DFT results

According to LDA, S4Se2Ti3 in C2/m, monoclinic has a density of states within about 0.2 eV of the Fermi energy of 0.240 states/eV per atom.